Computed values

With r²SCAN, we obtain for A-site-ordered perovskite Fe4Cu3LaO12 a net spin moment of 0.70 μ_B/atom.